DFT results

- scheelite-type PbMoO4: PBEsol0+SOC computed energy band gap 4.24 eV
- ordered Ge0.75Si0.25 [Pmma], ε_biax = -1.5% in the (010) plane: rSCAN energy relative to the unstrained structure 5.909 meV per atom, average in-plane stress (tensile positive) -2.903 GPa
- Ag1 Au5 Zn4 [C2/m]: r²SCAN cell volume per atom 16.0 A^3/atom
- Mg2 O3 Zn1 [Cc], ε_biax = -1.2% in the (001) plane: PET-OMat-S (machine-learned potential) cell volume per atom 12.1 A^3/atom
- Ag1 Ga2 Pd2 Sc1 [P-3m1]: PET-OMat-S (machine-learned potential) Hill shear modulus 34.56 GPa, polycrystalline Young's modulus (Hill) 93.65 GPa, elastic stiffness coefficient c11 194.7 GPa, elastic stiffness coefficient c12 98.84 GPa, elastic stiffness coefficient c13 73.16 GPa, elastic stiffness coefficient c33 124.2 GPa
- Cd5 Mg2 S1 Te6 [R3m], ε_biax = -1.2% in the (0001) plane: GW (G0W0 from r²SCAN) computed energy band gap 1.36 eV
- As1 Ga4 In2 N1 P4 [P1], ε_biax = -1% in the (100) plane: PBEsol (remark: without LO-TO splitting) highest optical phonon frequency at Γ 548 1/cm
- montroydite (HgO) [Pnma], +1.12% shear deformation between [100] and [001]: r²SCAN+D3(BJ) minimum optical phonon frequency ω_min at the Γ point (imaginary modes negative) 36.27 1/cm
- Al2 In1 N1 P2 [P3m1], P = 16 GPa: HSE06 computed energy band gap 1.23 eV
- Hf1 O8 P2 Sr1 [C2/m]: PBEsol conduction-band effective mass 1.49 mₑ
- In1 Lu5 [P4/mmm]: PBEsol minimum optical phonon frequency ω_min at the Γ point (imaginary modes negative) 50.56 1/cm
- Ag4TiGeS6 [P1]: r²SCAN+SOC cell volume per atom 22.4 A^3/atom